{"formula": "solid Y(phen)(acac)3", "case": "P21/c molecular solid, 4 f.u. in each primitive cell, hypothetical packing borrowed from the analogous erbium compound", "xc": "rev-vdW-DF2", "remark": "this method missed its lab check on differences between like compounds; this functional's sublimation energies depend on the pseudopotentials", "static sublimation energy without vibrational contributions [kJ mol⁻¹]": 192.5, "heat of sublimation at 298 K (approximated as static energy − 2RT) [kJ mol⁻¹]": 187.6, "crystal dissociation energy into unrelaxed monomers [kJ mol⁻¹]": 205.9, "ΔE_intra (crystal conformation → relaxed gas-phase conformation) [kJ mol⁻¹]": -13.4}
{"formula": "O dangling bond (backed by three Hf) with Cl in place of the O near the interface of amorphous HfO2 on monolayer MoS2", "case": "in the amorphous HfO2, 1.5 Å away from interface 2", "xc": "r2SCAN+rVV10", "remark": "one site in one model; not checked against measurements", "passivation reaction energy (negative if exothermic) exchanging atoms with Cl2 molecules and O2 molecules (Fermi level at mid-gap of monolayer MoS2) [eV]": -0.07}
{"formula": "the third intermediate in the aqueous cleavage of the Si-C bond of SiF3-C(SiH3)3 (a cluster model of SiC or SiCO) by F⁻", "case": "3 further explicit waters, etchant at 1 mol/L, associative path; at this point: with the bond broken and a new group on the center", "xc": "ωB97M-V/SMD//B3LYP-D4", "charge of the central Si in Knizia's intrinsic atomic orbital scheme [e]": 2.10, "q_IAO(leaving C) [e]": -1.52, "new-bond Si–O Wiberg index": 0.46}
{"formula": "reaction MoO2(acac)2* + H* → MoO2(acac)* + Hacac* on Mo(321) precovered with 7.8 H per nm²", "case": "1.67 nm² cell, Hacac: acetylacetone (enol), acac: acetylacetonate", "xc": "r2SCAN+rVV10//rev-vdW-DF2", "remark": "the same calculation in rev-vdW-DF2 missed its lab check on clean surfaces' barriers; the barrier may be far too high, as the path may not begin at the reactant's lowest pose; the clean surface was searched harder than the layer; DFT didn't follow the whole path; the clean surface's cell may differ in width; the clean surface's value is doubtful; it binds differently on the clean surface", "E_TS(covered) − E_TS(clean), both relative to the gas phase [eV]": 0.54}
{"formula": "bare rutile TiO2(110)", "case": "ordered monolayer of the thiol C12H23F3S (R-SH → RS* + H*, R = 12,12,12-trifluorododecyl, H* on a surface anion), packing density 3.92 molecules/nm², 3 per supercell", "xc": "rev-vdW-DF2", "remark": "this kind of calculation missed its lab check; sensitive to the slab's thickness; such tilts were far too large; not every molecule is bonded to the surface; protons moved, so the layer isn't quite the equation's product", "average tail tilt angle from the surface normal [deg]": 44.7}
{"formula": "gaseous ZnH(tBu)", "case": "name: (tert-butyl)hydridozinc", "xc": "G0W0@ωB97X-D3(BJ)//ωB97X-D3(BJ)", "remark": "not checked against measurements", "negative of the energy of occupied level 2 relative to vacuum, counted from the highest, degenerate levels grouped [eV]": 11.6, "negative of the energy of occupied level 3 relative to vacuum, counted from the highest, degenerate levels grouped [eV]": 11.7, "negative of the energy of occupied level 4 relative to vacuum, counted from the highest, degenerate levels grouped [eV]": 13.1, "negative of the energy of occupied level 5 relative to vacuum, counted from the highest, degenerate levels grouped [eV]": 13.5, "negative of the energy of occupied level 6 relative to vacuum, counted from the highest, degenerate levels grouped [eV]": 14.9, "negative of the energy of occupied level 7 relative to vacuum, counted from the highest, degenerate levels grouped [eV]": 15.4}
{"formula": "reaction Ru(dmbd)(CO)3* + O* → Ru(dmbd)(CO)2* + CO2* on Ru(10-15)", "case": "dmbd: 2,3-dimethylbutadiene", "xc": "RPBE//rev-vdW-DF2", "remark": "the barrier may be far too high, as the path may not begin at the reactant's lowest pose; only an estimate, as no saddle converged", "activation energy relative to the separately adsorbed reactants [eV]": 1.35}
{"formula": "complex of Ga(CH3)3 with atomic fluorine that precedes the gas-phase abstraction yielding Ga(CH2)(CH3)2 and HF", "case": "spin-1/2 state", "xc": "PW6B95-D3(BJ)//ωB97X-D3(BJ)", "remark": "not checked against measurements", "enthalpy relative to the separated reactants at 298 K [kJ mol⁻¹]": -274.3}
{"formula": "amorphous In-Ga oxide (In:Ga = 1:1)", "case": "O atom (bonded to 1 In and 2 Ga; 2.70 Å from the defect) at interstitial H (charge -1; as H on metal; nearest metals In at 1.8 Å, Ga at 2.9 Å, Ga at 3.0 Å, Ga at 3.2 Å and Ga at 3.3 Å)", "xc": "DFT (r2SCAN)", "remark": "not checked against measurements; a learned potential made the glass; usually not the lowest form at this charge; without the cell's charged background, about 0.2 eV higher per unit of positive charge; with the core hole its sign may differ", "initial-state ΔBE(O 1s) vs. the O mean in the defect-free film [eV]": 0.14, "change in the atom's initial-state O 1s binding energy on introducing the defect [eV]": -0.10}
{"formula": "isolated Mn adatom on Pt(100)", "xc": "transition-state theory on PBEsol with r2SCAN+rVV10's prefactor", "remark": "the same calculation in r2SCAN+rVV10 missed its lab check on barriers", "k_hop per path along the easiest direction (T = 25 °C) [s⁻¹]": 0.00016, "k_hop per path along the easiest direction (T = 100 °C) [s⁻¹]": 0.32, "k_hop per path along the easiest direction (T = 250 °C) [s⁻¹]": 1800, "k_hop per path along the easiest direction (T = 400 °C) [s⁻¹]": 220000}
{"formula": "non-crystalline In–Ga–Zn oxide with [In]:[Ga]:[Zn] = 1:3:6", "case": "O atom (bonded to 2 Ga and 1 Zn at 1.86 to 1.96 Å), defect-free, melt-quenched sample 8", "xc": "LAK on r2SCAN geometries", "remark": "such values missed their lab check; a learned potential made the glass", "¹⁷O C_Q [MHz]": 5.14}
{"formula": "a free-standing (100) film of 6 cation layers cut from polar orthorhombic (Pca21) ZrO2", "case": "polar axis c, 1×2 cell, bare, doped with 1 Hf for Zr per 51 Å² cell, dopants in the second cation layer", "xc": "LDA on r2SCAN+rVV10 geometries", "remark": "the same calculation in r2SCAN+rVV10 missed its lab check; the doped film is only metastable; the doped film is only metastable with the dopants in the middle", "segregation energy from the film's middle (negative if favorable) [eV per Hf]": 0.018}